[AK13] TiSi₄C₅ (space group P3m1): CBM effective mass = 0.53 m_e